{"formula": "PuAl2", "sg": "Fd-3m", "case": "neutral Al-on-Pu antisite, 24-atom cell", "xc": "PBEsol", "mean outward shift of the defect site's first shell of neighbours [Å]": 0.008, "largest shift of a host atom [Å]": 0.015}